Formula; Symmetry; System; Functional; Remark; Result
CaNi4B; P6/mmm; geometry optimized at the r²SCAN level; PBEsol + Boltzmann transport with a constant mean free path; not checked against measurements; "transverse orbital magnetoresistance Δρ/ρ at Bλ = 100 T nm (averaged over three axes) 1.5 %; transverse orbital magnetoresistance Δρ/ρ at Bλ = 1000 T nm (averaged over three axes) 44 %; orbital magnetoresistance with field parallel to current (average of three axes, B times mean free path = 100 T nm) 0.42 %; orbital magnetoresistance with field parallel to current (average of three axes, B times mean free path = 1000 T nm) 8.6 %"
TiO2:Y (rutile, 2 Y_Ti + 1 V_O in 8 f.u.); -; most stable configuration found, pseudomorphic (110) film on RuO2, Cm symmetry, parent rutile axes a ≤ b, monodomain, 0 K, fixed strain; r2SCAN+rVV10 with PBEsol's Born charges and ε∞; "this method missed its lab check; the rutile cell is partly reconstructed; for one orientation of the dopants; the cell is polar, so this may be a frozen ferroelectric's response; undoped rutile TiO2 comes out much too soft"; "ΔD/(ε0 ΔE) normal to the film between E = ±1 MV/cm 13.6; out-of-plane polarization change ΔP⊥ under an applied field of 1 MV/cm 1.12 μC/cm2; out-of-plane energy storage density at 1 MV/cm 0.56 J/cm³"
amorphous mixed oxide of indium, gallium and zinc in the atomic proportions 1:1:2; -; "Zn atom (bonded to 4 O; 3.56 Å from the defect) at an O vacancy (charge 0; the missing O was bonded to 1 Ga and 3 Zn; nearest metals Ga at 1.4 Å, Zn at 1.7 Å, Zn at 2.0 Å, Zn at 2.2 Å and In at 2.9 Å)"; HSE06 on r2SCAN geometries; "such values missed their lab check; a learned potential made the glass"; C_Q(⁶⁷Zn) 11.9 MHz
an O vacancy in amorphous In-Zn oxide (In:Zn = 1:5); -; 150-atom sample no. 5; HSE06 hybrid DFT; "a learned potential made the glass; not checked against measurements; the highest saddle's energy is only estimated"; effective long-range hopping barrier with the deepest site as energy zero, charge +2 1.45 eV
zinc-blende ZnS(110), with one H2S for each top Zn, a third of them split into SH and H; -; etch step *Zn + *SH + HBr(g) → *Zn-Br + H2S(g) (HBr turning SH into H2S), lateral cell area of 1.22 nm²; ωB97M-V//r2SCAN+rVV10; "not checked against measurements; a barrierless path may exist; the reference surface relaxed to a lower form; the saddle covers only part of the step"; "activation energy from an intermediate 0.26 eV; TS energy relative to separated reactants -0.05 eV"
amorphous In-Ga-Zn oxide (In:Ga:Zn = 1:3:2); -; "O atom (neighbours Ga at 1.83 Å (which has 4 O), In at 2.16 Å (5 O), In at 2.30 Å (5 O), In at 2.55 Å (4 O); 2.75 Å from the defect) at an O vacancy holding one H (charge -1; as H on metal; the missing O was bonded to 2 In, 1 Ga and 1 Zn; nearest metals Ga at 1.8 Å, In at 1.9 Å, Zn at 2.6 Å, In at 3.0 Å and Ga at 3.6 Å)"; HSE06 ΔSCF on r2SCAN geometries; "not checked against measurements; a learned potential made the glass; it may ionize in a larger cell; metals trap two of the electrons, and in HSE06 such forms are almost never as stable as charge +1; without the cell's charged background, about 0.2 eV higher per unit of positive charge"; oxygen 1s core-level binding energy minus its mean value in the film without defects 0.41 eV
Ru(0001)-p(2×2)-O (θ = 1/4, hcp sites); -; "C atom (bonded to 3 H and Si; one of 2 alike) of intact adsorbed SiMe2Cl2, adsorbate coverage of 0.99 per nm²"; RPBE ΔSCF on r2SCAN+rVV10 geometries; "not checked against measurements; at best metastable, as a reacted form is lower"; core-level C 1s binding-energy shift (relative to C bonded to 3 H and Si in gaseous SiMe2Cl2, after adding the adsorbate-free surface's work function) -0.97 eV
Si–O scission in Si(OH)3-OH(aq) by HF + H3O⁺; -; associative route in 1 M pre-associated etchant with 3 extra explicit solvent waters; r2SCAN-D4/SMD//B3LYP-D4; this method missed its lab check; "activation free energy at 25 °C (largest rise from the reactants or any earlier minimum) 53.4 kJ mol⁻¹; log10 of the per-bond transition state theory rate in s⁻¹ at 25 °C with 1 M preformed etchant complex 3.4"
gas-phase dissociation MoCpMe(CO)3 → MoMe(CO)3 + Cp; -; -; B2GP-PLYP-D3(BJ)//ωB97X-D3(BJ); not checked against measurements; bond dissociation energy at 0 K 4.48 eV
EI fragmentation HNO3 + e⁻ → [OH]⁺ + NO2 + 2e⁻ (gas phase); -; parent molecule: nitric acid; PBE0-D3(BJ)//ωB97X-D3(BJ); -; minimum energy thermochemically required for the reaction at 0 K 15.03 eV
Ga2O3 in the amorphous state; -; O atom (neighbours Ga at 1.86 Å (which has 5 O), Ga at 1.90 Å (5 O), Ga at 1.91 Å (4 O)), undefected host, quenched structure no. 1, broadening width 1 eV, energies corrected to reproduce the experimental peak in ZnO; r2SCAN with a full core hole; "such values missed their lab check; a learned potential made the glass"; "photon energy at which the O K-edge absorption cross section first reaches 0.25 Mb 532.91 eV; E_centroid (O K-edge XAS, 528–548 eV) 539.23 eV; O K-edge XANES peak energy (peak 1 of 3) 534.4 eV; O K-edge XAS peak position (peak 2 of 3) 538.1 eV; position of the 3rd of 3 oxygen K-edge X-ray absorption peaks 542.7 eV"
gas-phase dissociative ionization e⁻ + Sn(NEtMe)4 → Sn(NEtMe)3⁺ + NEtMe + 2 e⁻; -; -; ωB97M-V//ωB97X-D3(BJ); not checked against measurements; minimum energy thermochemically required for the reaction at 0 K 8.54 eV
Pca2₁ Hf0.5Zr0.5O2 with 25% Ce on the cation sites; -; cell and ions relaxed to zero stress, single Hf12Zr12Ce8O64 SQS cell, single-domain state, 1 along the long axis, 3 along P measured from the fluorite phase; HSE06 hybrid DFT; "not checked against measurements; the polar phase is strongly distorted"; "elastic stiffness coefficient c11 (Voigt notation) 307 GPa; elastic stiffness coefficient c22 (Voigt notation) 400 GPa; elastic stiffness coefficient c33 (Voigt notation) 398 GPa; elastic stiffness coefficient c23 (Voigt notation) 146 GPa; elastic stiffness coefficient c13 (Voigt notation) 108 GPa; elastic stiffness coefficient c12 (Voigt notation) 132 GPa"
monoclinic P21/c Hf0.5Zr0.5O2 co-doped with Gd (6.25%) and Ta (6.25%) on the cation sublattice; -; zero external stress, random alloy modelled by one Hf14Zr14Gd2Ta2O64 SQS; HSE06 on r2SCAN+rVV10 geometries; not checked against measurements; energy relative to the polar orthorhombic Pca2_1 phase -55.9 meV per formula unit
non-crystalline Si3N4 with 4.3 surface NH2 and 4.3 surface NH per square nanometer; -; "reaction [C2H2N3]* + MoO2Cl2 → Cl* + [C2H2N3]MoO2Cl at a full inhibitor layer of 1,2,4-triazole (bound by triazole + NH2* → C2H2N3* + NH3; 3.4 per nm²), less one molecule per cell,, supercell area 1.16 nm², p_gas = 10 Pa"; transition-state theory on optB88-vdW//r2SCAN+rVV10; "not checked against measurements; its edge-sharing tetrahedra may be unusually reactive; one patch of a glass that a learned potential made; the slab has a lower form; with estimated vibrations"; "log₁₀ of the net reaction rate per surface site (s⁻¹) at 250 °C, side reactions ignored -13.6; log₁₀ of the net reaction rate per surface site (s⁻¹) at 400 °C, side reactions ignored -10.6; log₁₀ of the net reaction rate per surface site (s⁻¹) at 550 °C, side reactions ignored -8.8"
MgZn7Se8; F-43m; substitutional Ti on the Mg site, atomically ordered alloy; HSE06 hybrid DFT; "less sure for a partly filled d or f shell; the host's gap may be too narrow; this method missed its lab check"; "transition level ε(2+/+) measured from the VBM 0.39 eV; transition level ε(2+/+) measured down from the CBM 2.11 eV; transition level ε(+/0) measured from the VBM 1.52 eV; transition level ε(+/0) measured down from the CBM 0.98 eV"
gas-phase reaction HfCl(OH)3 → HfCl(OH)2 + OH; -; -; PBE0-D3(BJ); -; "Hf-L bond length in the reactant (L = leaving ligand, bound through O) 1.908 Å; total Wiberg-Mayer bond order to the leaving ligand 1.04; relaxed bond force constant k_relaxed for the bond that dissociates 339 N/m; Bader charge of the leaving ligand in the reactant -0.66 e; non-ZPE-corrected dissociation energy to fragments in their unrelaxed geometries 566 kJ mol⁻¹"
gas-phase reaction SnBr4 → SnBr3 + Br; -; -; a collision-limit estimate on ωB97M-V//PBE0-D3(BJ); not checked against measurements; "log10 of an upper bound on the high-pressure rate constant in s⁻¹ at 200 °C -13.1; log10 of an upper bound on the high-pressure rate constant in s⁻¹ at 300 °C -7.7; log10 of an upper bound on the high-pressure rate constant in s⁻¹ at 400 °C -4.0"
gas-phase EI fragmentation pathway SF2Cl + e⁻ → SF2 + Cl⁺ + 2e⁻; -; -; B2GP-PLYP-D3(BJ)//ωB97X-D3(BJ); not checked against measurements; minimum energy thermochemically required for the reaction at 0 K 13.94 eV
HF2⁻-mediated Ge–Si bond scission in the SiGe model cluster Ge(SiH3)(OH)2-SiH3 in water; -; no further explicit waters, etchant at 1 mol/L, associative path; ωB97M-V/SMD//B3LYP-D4; "this method missed its lab check; with so few waters the separated reactants lie too high, so the etchant seems too reactive; ωB97M-V's barriers for Ge and SiGe are far above those from measured etch rates"; "gas-phase electronic contribution to ΔG‡ at 25 °C -40.6 kJ mol⁻¹; continuum solvation contribution to ΔG‡ at 25 °C 119.4 kJ mol⁻¹; zero-point correction to the Gibbs free energy barrier at 25 °C 1.2 kJ mol⁻¹; thermal enthalpy contribution to ΔG‡ at 25 °C 1.6 kJ mol⁻¹; −TΔS contribution to ΔG‡ at 25 °C 34.3 kJ mol⁻¹"
substitutional Ti on the Mo site next to Te vacancy in freestanding 2H-MoTe2 monolayer; -; -; dielectric-dependent range-separated hybrid r2SCAN; -; "upper end of the range of stable charges 1 e; lower limit of the stable charge-state range -2 e"
interstitial H near the interface of pseudomorphic Si on Si0.75Ge0.25(001); -; 8.2 Å inside the Si0.75Ge0.25 from interface no. 1, bonded to 2 Si for the +1 charge state, to 1 Si for the -1 charge state; HSE06 hybrid DFT; "one site in one model; this method missed its lab check"; "+1/-1 trap level above the Si0.75Ge0.25 valence band edge 0.53 eV; energy from the +1/-1 defect transition level up to the Si0.75Ge0.25 CBM 0.48 eV; +1/-1 CTL with respect to the VBM of Si 0.69 eV; (+1/-1) charge transition level below the CBM of Si 0.29 eV"
4H hexagonal CaTiO3; -; stress-free, space group P31c; r2SCAN+rVV10; "not checked against measurements; the 4H hexagonal cell's phonons weren't tested"; "smallest lattice constant 5.453 Å; second-longest lattice constant 5.453 Å; largest lattice constant 9.430 Å; Vf.u. 60.71 Å3; maximum displacement from an ideal lattice site 0.89 Å"
In2O3 in the amorphous state; -; In atom (bonded to 5 O at 2.05 to 2.24 Å), pristine structure from quench run 1; LAK on r2SCAN geometries; "such values missed their lab check, which had only other elements; a learned potential made the glass"; C_Q (e²qQ/h) of ¹¹⁵In -276 MHz
gas-phase reaction SnH3(NEtMe) → SnH3(NHMe) + C2H4; -; -; r2SCAN-D4//PBE0-D3(BJ); not checked against measurements; one-step activation enthalpy at 298 K 242.6 kJ mol⁻¹
Si3N4/Al0.25Ga0.75N system (polar Al0.25Ga0.75N orientations); -; "Si atom (bonded to 3 N at 1.73 to 1.76 Å and 1 Si at 2.62 Å; 1.6 Å from the defect's centre; 4.0 Å into the amorphous Si3N4 from the interface at the metal face (0001) of Al0.25Ga0.75N) at an N vacancy (charge +1; 3.4 Å into the amorphous Si3N4 from the interface at the metal face (0001) of Al0.25Ga0.75N) in a stack"; HSE06 ΔSCF; "atoms' shifts narrowly missed their lab check; one small model of the interface; the frozen core made Si's shifts 12% too large in test molecules"; Si 2p binding energy shift relative to the average inside the defect-free amorphous Si3N4 -0.02 eV
amorphous In-Ga-Zn oxide (In:Ga:Zn = 4:1:1); -; "O atom (bonded to 4 In; 2.94 Å from the defect) (the higher in coupling of 2 such) at interstitial H (charge +1; as a hydroxyl; nearest metals In at 2.5 Å, In at 2.6 Å, In at 2.8 Å, Ga at 3.1 Å and In at 3.1 Å)"; LAK on r2SCAN geometries; "such values missed their lab check; a learned potential made the glass; the sign means little, as η is near 1"; ¹⁷O quadrupolar coupling constant C_Q 2.54 MHz
AlH(CH3)I_ads → AlH(CH3)_ads + I_ads on aluminum-terminated Al3Ta(110); -; -; rev-vdW-DF2; this method missed its lab check; "activation energy from the adsorbed reactant 0.34 eV; Ea,app (from the gas-phase reactant) -1.79 eV"
a-InGaZnO4 (low density, 4.75 g/cc); -; O atom (bonded to 3 In at 2.02 to 2.11 Å), pristine structure from quench run 3; LAK on r2SCAN geometries; "such values missed their lab check; a learned potential made the glass"; ¹⁷O quadrupolar coupling constant C_Q 3.27 MHz
reaction H2* + Br* → HBr* + H* on Si-terminated C54-TiSi2(111); -; -; rev-vdW-DF2; DFT didn't follow the whole path; "transition-state H–H bond length for the bond being broken 1.09 Å; H-Br separation at the saddle point for the nascent bond 1.65 Å; rigid-slab imaginary frequency at the first-order saddle point, given as a positive number 476 1/cm; net atomic Bader charges summed over the adsorbate in the transition state -0.53 e; ΔE_ZPE‡ for the forward reaction -0.03 eV"
a free-standing (111) film of 5 cation layers cut from cubic P-43m HfO2; -; with 2 H2O taken up on each face per 44 Å² cell; r2SCAN on r2SCAN+rVV10 geometries; "not checked against measurements; the film left that phase as it relaxed, and what it became depends on the search"; "surface excess energy per unit area relative to the parent crystal and gaseous H2O at 0 K, averaged over both sides 0.089 J/m^2; relative energy (references: bulk monoclinic P21/c and free H2O, 0 K) 201.0 meV per cation"
SiO2 on the polar faces of 4H-SiC; -; "Si atom (bonded to 1 O at 1.69 Å, 1 H at 1.72 Å and 3 C at 1.90 to 1.91 Å; bonded to the added H; 0.8 Å into the 4H-SiC from the interface at the Si face (0001) of 4H-SiC) at interstitial H (charge -1; 2.5 Å into the 4H-SiC from the interface at the Si face (0001) of 4H-SiC) in a stack"; r2SCAN ΔSCF on HSE06 geometries; "atoms' shifts narrowly missed their lab check; one small model of the interface; the frozen core made Si's shifts 12% too large in test molecules"; Si 2p XPS chemical shift from the mean binding energy in the defect-free 4H-SiC interior -0.30 eV